DFT results

- ordered MgTe0.5Se0.5 (I-42d, No. 122), hole transport: HSE06 + SOC Seebeck coefficient α for a doping density of 1e+18/cm³ at 900 K 745 μV K⁻¹, Seebeck coefficient α for a doping density of 1e+19/cm³ at 900 K 547 μV K⁻¹, Seebeck coefficient α for a doping density of 1e+20/cm³ at 900 K 351 μV K⁻¹, Seebeck coefficient α for a doping density of 1e+21/cm³ at 900 K 166 μV K⁻¹